With DFT (PBEsol), we obtain for Pd₂Mg₂TeSeO₁₂ (C2) a calculated band gap of 1.57 eV.

With r2SCAN meta-GGA, we obtain for Cr₂Mo₂C₃ (C2/m) (ε_[010] = +0.75%, uniaxial) a calculated band gap of 0.00 eV.